[MACE-MPA-0 (machine-learned potential)] nickel orthosilicate in Fd-3m, biaxial ε∥ = +2.4%, (111) plane: energy relative to the unstrained structure = 13.41 meV atom⁻¹, mean in-plane stress σ∥ (positive = tensile) = 8.923 GPa
[optB88-vdW] HfZrSi2O8 in I-4m2, biaxial ε∥ = -1.5%, (001) plane: energy relative to the unstrained structure = 6.250 meV atom⁻¹, mean in-plane stress σ∥ (positive = tensile) = -6.287 GPa
[PET-MAD-S 1.6 (machine-learned potential)] Hf2Ge in I4/mcm, +3% equibiaxial strain in (100), other strain components zero: energy relative to the unstrained structure = 29.50 meV atom⁻¹, mean in-plane stress σ∥ (positive = tensile) = 7.822 GPa
[PET-OMat-S (machine-learned potential)] tetragonal perovskite SRO in I4/mcm, +2.25% equibiaxial strain in (001), other strain components zero: energy relative to the unstrained structure = 12.67 meV atom⁻¹, mean in-plane stress σ∥ (positive = tensile) = 6.872 GPa
[MACE-MPA-0+D3(BJ) (machine-learned potential)] lithium niobate in Pna2_1, biaxial ε∥ = +2.4%, (001) plane: energy relative to the unstrained structure = 7.804 meV atom⁻¹, mean in-plane stress σ∥ (positive = tensile) = 4.765 GPa
[PBE] Li2ClF in P4/mmm, -1.5% uniaxial deformation along [100]: energy relative to the unstrained structure = 0.890 meV atom⁻¹, axial stress under uniaxial loading (tensile positive) = -1.175 GPa
[PBEsol+D3(BJ)] β-silicon nitride in P6_3/m, biaxial ε∥ = +0.5%, (0001) plane: energy relative to the unstrained structure = 0.902 meV atom⁻¹, mean in-plane stress σ∥ (positive = tensile) = 2.734 GPa
[MACE-MPA-0 (machine-learned potential)] Ba4Hf3ZrO10S2 in P4mm, biaxial ε∥ = +1%, (001) plane: energy relative to the unstrained structure = 2.925 meV atom⁻¹, mean in-plane stress σ∥ (positive = tensile) = 2.742 GPa
[PBEsol] Fe6CoNi5 in P4/mmm, +3% biaxial strain in the (001) plane (remark: doubtful): energy relative to the unstrained structure = 12.31 meV atom⁻¹
[PET-OMat-S+D3(BJ) (machine-learned potential)] SnGe3O8 in Immm, +1.6% strain along [010], no Poisson relaxation: energy relative to the unstrained structure = 3.257 meV atom⁻¹, axial stress under uniaxial loading (tensile positive) = 6.172 GPa
[PBE] Ba2CaMoO6 in Fm-3m, +3% biaxial strain in the (001) plane: energy relative to the unstrained structure = 17.77 meV atom⁻¹, mean in-plane stress σ∥ (positive = tensile) = 6.127 GPa
[PBE] zinc-blende aluminum phosphide, biaxial ε∥ = +1.2%, (110) plane: energy relative to the unstrained structure = 3.146 meV atom⁻¹, mean in-plane stress σ∥ (positive = tensile) = 2.027 GPa
[PET-OMat-S (machine-learned potential)] K2OsBr6 in Fm-3m, +2% uniaxial strain along [001]: energy relative to the unstrained structure = 0.422 meV atom⁻¹, axial stress under uniaxial loading (tensile positive) = 0.202 GPa
[WC] cubic perovskite LAO, +2% uniaxial deformation along [001]: energy relative to the unstrained structure = 3.662 meV atom⁻¹, axial stress under uniaxial loading (tensile positive) = 5.414 GPa
[MS2] AgCu in P4/mmm, +1.5% uniaxial deformation along [001] (remark: doubtful: the k-mesh, or the interpolation on it, may be too coarse): energy relative to the unstrained structure = 0.689 meV atom⁻¹, axial stress under uniaxial loading (tensile positive) = 1.416 GPa
[vdW-DF-cx] Al3NPAs in P3m1, +1.5% strain along [0001], no Poisson relaxation: energy relative to the unstrained structure = 2.346 meV atom⁻¹, axial stress under uniaxial loading (tensile positive) = 2.857 GPa
[PET-OMAD-S+D3(BJ) (machine-learned potential)] TiSiC2 in P3m1, biaxial ε∥ = +3.6%, (0001) plane: energy relative to the unstrained structure = 30.61 meV atom⁻¹, mean in-plane stress σ∥ (positive = tensile) = 11.35 GPa
[PBE] GaAlN2 in P3m1, biaxial ε∥ = -1%, (0001) plane (remark: doubtful: it includes the strain energy of another functional's geometry): energy relative to the unstrained structure = 8.681 meV atom⁻¹
[MACE-MPA-0+D3(BJ) (machine-learned potential)] Ti4N4SO in Cm, +1.5% [100]/[010] shear strain: energy relative to the unstrained structure = 0.166 meV atom⁻¹, shear stress component = 0.214 GPa
[GFN1-xTB (tight binding)] α-titanium in P6_3/mmc, -2.4% equibiaxial strain in (0001), other strain components zero: energy relative to the unstrained structure = 22.75 meV atom⁻¹, mean in-plane stress σ∥ (positive = tensile) = -9.848 GPa
[PET-MAD-S 1.6+D3(BJ) (machine-learned potential)] In6TeSe2S3 in Cm, -3.6% strain along [100], no Poisson relaxation: energy relative to the unstrained structure = 8.659 meV atom⁻¹, axial stress under uniaxial loading (tensile positive) = -2.745 GPa
[PBEsol] Pd2InAl3 in Fmm2, biaxial ε∥ = -2%, (100) plane (remark: doubtful): energy relative to the unstrained structure = 5.977 meV atom⁻¹
[MACE-MPA-0 (machine-learned potential)] SrFe2HfO6 in R3, +1% biaxial strain in the (0001) plane: energy relative to the unstrained structure = 2.241 meV atom⁻¹, mean in-plane stress σ∥ (positive = tensile) = 2.917 GPa
[PBEsol] SrAg2Si2 in I4/mmm, +2% biaxial strain in the (001) plane (remark: doubtful): energy relative to the unstrained structure = 5.486 meV atom⁻¹
[LDA] 2H-aluminum nitride, biaxial ε∥ = -1.5%, (0001) plane: energy relative to the unstrained structure = 6.939 meV atom⁻¹, mean in-plane stress σ∥ (positive = tensile) = -7.430 GPa
[MACE-MPA-0 (machine-learned potential)] HfZrCN in P-6m2, biaxial ε∥ = -3%, (0001) plane: energy relative to the unstrained structure = 40.94 meV atom⁻¹, mean in-plane stress σ∥ (positive = tensile) = -18.03 GPa
[EAM (force field)] FePt2Cu in Pmmm, -2% uniaxial deformation along [010]: energy relative to the unstrained structure = 1.400 meV atom⁻¹, axial stress under uniaxial loading (tensile positive) = -1.637 GPa
[MEAM (force field)] CrFe2 in Fmmm, biaxial ε∥ = +0.5%, (001) plane: energy relative to the unstrained structure = 0.642 meV atom⁻¹, mean in-plane stress σ∥ (positive = tensile) = 1.722 GPa
[PBEsol] YScNb2O8 in P2, +1.5% equibiaxial strain in (001), other strain components zero (remark: doubtful): energy relative to the unstrained structure = 2.921 meV atom⁻¹
[MACE-MPA-0 (machine-learned potential)] MgCd3Zn3O7 in Cm, +1.6% uniaxial strain along [001]: energy relative to the unstrained structure = 1.426 meV atom⁻¹, axial stress under uniaxial loading (tensile positive) = 2.047 GPa
[MACE-MPA-0 (machine-learned potential)] InGa3Al2N6 in Cm, +2% uniaxial strain along [100]: energy relative to the unstrained structure = 3.702 meV atom⁻¹, axial stress under uniaxial loading (tensile positive) = 4.938 GPa
[PET-OMat-S (machine-learned potential)] Pt4Ni2Ge3 in Amm2, -0.5% uniaxial deformation along [001]: energy relative to the unstrained structure = 0.111 meV atom⁻¹, axial stress under uniaxial loading (tensile positive) = -0.412 GPa